Simulation summary

When the fourth intermediate in the aqueous cleavage of the Si-N bond of Si(NH2)(OH)2-NHSiH3 (a cluster model of silicon nitride) by OH⁻ (3 further explicit waters, etchant at 1 mol/L, associative path; at this point: adduct) is calculated with B3LYP-D4/C-PCM, the length of the Si–N bond to the leaving group is 2.069 Å. When gaseous PHF (name: fluorohydridophosphorus) is calculated with ωB97M-V//ωB97X-D3(BJ) (remark: not checked against measurements), the vertical ionization energy is 9.35 eV, the ionization energy (adiabatic) is 9.23 eV, the E(neutral) − E(anion) with both at the neutral equilibrium geometry is 0.91 eV, the EA (adiabatic) is 1.04 eV and the vertical detachment energy of the anion is 1.15 eV. We ran RPBE//rev-vdW-DF2 on CHOH adsorbed on Rh(111) precovered with 6.0 CO per nm² (1.01 nm² cell) (remark: the same calculation in rev-vdW-DF2 missed its lab check on clean surfaces) and found that its formation energy referenced to gas-phase CH4, H2O and H2 is 1.97 eV and its coverage-induced change in adsorption energy from the clean surface (positive if weaker) is 0.05 eV. When the elementary step SiH4(ad) → SiH3(ad) + H(ad) on acac-modified Ru(0001) (ligand density 2.5 nm⁻²) (1.59 nm² cell, acac: acetylacetonate) is calculated with rev-vdW-DF2, the r(Si···H) of the scissile bond in the transition structure is 2.19 Å, the magnitude of the imaginary frequency at the transition state in the rigid-slab approximation is 241 cm-1 and the Bader charge on the adsorbate in the transition state (net) is 0.18 e. When an O atom (bonded to 2 In and 2 Ga at 1.86 to 2.61 Å) in amorphous form of InGaZnO4 (pristine, quenched model 5) is calculated with LAK on r²SCAN geometries (remark: such values missed their lab check; a learned potential made the glass), the NQCC C_Q for ¹⁷O is 4.39 MHz. We ran HSE06//r²SCAN+rVV10 on the removal of one surface atom as HfF4(g) on rearranged form of fluorinated monoclinic HfO2(-111), with F, after replacing 3.1 O per nm² by 2 F each (1.31 nm² cell) (remark: not checked against measurements; a rebuilt layer, which a real surface needn't reach; an upper bound) and found that its ΔE_rem (minimum over sites found, any ligands supplied by the surface) is 1.58 eV. When an O atom (bonded to 4 In at 2.11 to 2.37 Å) in amorphous In2O3 (defect-free, quenched sample 2) is calculated with LAK on r²SCAN geometries (remark: such values missed their lab check; a learned potential made the glass), the NQCC C_Q for ¹⁷O is 1.62 MHz. When a Ga atom (neighbours O at 1.87, 1.88, 1.91 and 2.05 Å; nearest metal Ga at 2.75 Å; 1.94 Å from the defect) at an O vacancy holding one H (charge 0; as H on metal; the missing O was bonded to 3 Ga; nearest metals Ga at 1.8 Å, Ga at 1.9 Å, Ga at 2.1 Å, Ga at 3.1 Å and Ga at 3.3 Å) in amorphous form of Ga2O3 is calculated with LAK on r²SCAN geometries (remark: a learned potential made the glass; this form is never the stable one in HSE06), the s contribution to the local spin moment in the PAW sphere is 0.043 electrons, the p contribution to the atom's net spin in its projector augmented-wave (PAW) sphere is 0.044 electrons and the l = 2 spin population in the atom's PAW augmentation sphere is 0.009 electrons.